{"formula": "a-InGaZnO₄ cooled at a rate of 270 × 10¹² K/s", "case": "O atom (bonded to 2 In and 2 Zn at 1.98 to 2.26 Å), defect-free, quenched sample 2", "xc": "r²SCAN with semicore states", "remark": "such values missed their lab check; a learned potential made the glass", "¹⁷O quadrupole coupling constant (C_Q) [MHz]": 3.43}